DFT results

Within LDA, a substitutional Zn impurity at the Si site ($\mathrm{Zn_{Si}}$) in tetragonal ordered LaNiGe$_{0.5}$Si$_{0.5}$ (space group P4mm, tetragonal) (site fraction 1/4) is found to have a density of states within about 0.4 eV of the Fermi level of 0.784 states/eV per atom. Within HSE06, the (11-20) surface of NaGdSe2 (space group R-3m) (6.2 Å film) is found to have a largest spin moment on one atom of 7.037 μB. Within vdW-DF2, the (100) tetragonal Cu$_8$P surface (space group I4/mmm, tetragonal) (slab thickness = 11.3 Å) (remark: doubtful: it includes the strain energy of another functional's geometry) is found to have a surface energy of 1.1 J/m². Within PET-OMAD-S (machine-learned potential), the (100) tetragonal GaPd$_2$CaGe surface (space group P4/nmm, tetragonal) (slab thickness = 4.2 Å) is found to have a surface energy of 1.0 J/m². A (100)-oriented film of InAg$_5$Sr (approximately 7 Å thick) was studied in LDA, where its work function equals 4.3 eV. the (10$\bar{1}$0) hexagonal Cr$_2$Nb surface (space group P6$_3$/mmc, hexagonal) (slab thickness = 12.6 Å) was studied in MS0, where its density of states within about 0.2 eV of the Fermi level equals 0.974 states/eV per atom. tetragonal Mo$_3$Nb$_2$Ta (space group P4/mmm, tetragonal) was studied in r²SCAN+SOC, where its density of states within about 0.4 eV of the Fermi level equals 0.712 states/eV per atom. Within PET-MAD-S 1.6 (machine-learned potential), orthorhombic ordered Hf$_2$In$_{0.25}$Ga$_{0.25}$Al$_{0.5}$N (space group Imm2, orthorhombic) is found to have a shear modulus (Hill average) of 104.8 GPa, a Young's modulus (Hill average) of 251.6 GPa, a highest zone-centre vibration of the computed cell of 556.7 cm⁻¹, an energy of mixing from Hf4GaAlN2 and Hf4InAlN2 in the P-6m2 structure of 6.592 meV/atom, a Poisson's ratio (Hill average) of 0.201 and a longitudinal speed of sound in a polycrystal of 4.996 km/s. Within HSE06, the (001) cubic ZrS$_2$ surface (space group Fd$\bar{3}$m, cubic) (slab thickness = 12.9 Å) is found to have an electron affinity of 5.1 eV. Within PET-OMat-S (machine-learned potential), a substitutional Mg impurity at the Cu site ($\mathrm{Mg_{Cu}}$) in cubic Cu$_3$N (space group Pm$\bar{3}$m, cubic) (site fraction 1/24) is found to have a substitution energy of -0.7 eV. Within PBEsol, triclinic Ba$_4$GeBr$_4$ (space group P$\bar{1}$, triclinic) is found to have a volume of 42 Å³ per atom. the (001) monoclinic SrN surface (space group C2/m, monoclinic) (slab thickness = 6.6 Å) was studied in HISS (remark: doubtful: it includes the strain energy of another functional's geometry), where its surface energy equals 0.5 J/m². Within OFR2, Hf3S2Se3Te (space group Cm) is found to have a theoretical smallest direct gap of 0.493 eV. A neutral vacant Pd site ($\mathrm{Va_{Pd}}$) (12-fold site) in trigonal Pd$_8$YCaB$_2$ (space group P$\bar{3}$1m, trigonal) (36-atom simulation cell, with respect to the elemental phases) was studied in PET-OMat-S (machine-learned potential), where its defect formation energy equals 1.5 eV. Within PBEsol, neutral Al on the Hf site ($\mathrm{Al_{Hf}}$) in trigonal Al$_3$CuAu$_2$Hf$_3$ (space group P31m, trigonal) (supercell size: 27 atoms) is found to have a density of states within about 0.4 eV of the Fermi level of 0.460 states/eV per atom. Within r²SCAN+D3(BJ)-ATM, a substitutional Cd impurity at the In site ($\mathrm{Cd_{In}}$) (site 2 of 3) in triclinic In$_3$ZnAsSe$_4$ (space group P1, triclinic) (site fraction 1/12) (remark: doubtful: it includes the strain energy of another functional's geometry) is found to have a substitution energy of 1.3 eV.